- As2NaNiV (I-4m2): PBEsol lowest zone-center optical phonon frequency (negative if imaginary) 115.0 cm⁻¹
- AlSnTe3 (P-31m), -2% biaxial strain in the (0001) plane: rVV10 lowest zone-center optical phonon frequency (negative if imaginary) 18.48 cm⁻¹
- InAsS (P21/m), +1.6% uniaxial strain along [100]: PBEsol lowest zone-center optical phonon frequency (negative if imaginary) 20.86 cm⁻¹
- hexagonal GaS: r2SCAN+D3(BJ) lowest zone-center optical phonon frequency (negative if imaginary) 22.02 cm⁻¹
- tetragonal PtS, applied [110]–[001] shear of +1.5%: GFN1-xTB (tight binding) (remark: doubtful: it relaxed to a cell whose proportions differ from the given one's by over 8%) lowest zone-center optical phonon frequency (negative if imaginary) 75.96 cm⁻¹
- Y3CoNi2 (P4/mmm): r2SCAN lowest zone-center optical phonon frequency (negative if imaginary) 65.98 cm⁻¹
- Mg4SeTe3 (R3m), (0001) plane strained biaxially by -2.4%, remaining dimensions unchanged: r2SCAN lowest zone-center optical phonon frequency (negative if imaginary) 29.18 cm⁻¹, average high-frequency dielectric constant 4.862, zero-frequency electronic refractive index (directional average) 2.205, birefringence (n_e − n_o) 0.003
- Mo5Sc (C2/m), +0.75% biaxial strain parallel to (001): r2SCAN lowest zone-center optical phonon frequency (negative if imaginary) 141.3 cm⁻¹
- Ag4CaPd (F-43m): PET-OMAD-S (machine-learned potential) lowest zone-center optical phonon frequency (negative if imaginary) 28.44 cm⁻¹
- Al4P3Sb (R3m): r2SCAN lowest zone-center optical phonon frequency (negative if imaginary) 59.02 cm⁻¹, isotropic average of the lattice thermal conductivity tensor at 300 K 34.50 W/m-K, in-plane (⊥ c) lattice thermal conductivity at 300 K 44.72 W/m-K, directionally averaged lattice thermal conductivity at 300 K without isotope scattering 34.87 W/m-K
- CaCdO8Sn3 (Cm): MACE-MPA-0+D3(BJ) (machine-learned potential) lowest zone-center optical phonon frequency (negative if imaginary) 100.5 cm⁻¹
- MgWN2 (P63mc): PET-OMat-S (machine-learned potential) lowest zone-center optical phonon frequency (negative if imaginary) -69.44 cm⁻¹